DFT results

HfN in Fm-3m, random distribution of S on the N sublattice, 12.0 defects per 100 lattice sites, i.e. 24% of the N sublattice by DFT-PBEsol → calculated density 13.0 g/cm³, volume change relative to the perfect crystal with the same number of lattice sites (uncertainty at least 0.5 percentage points) 11.4 %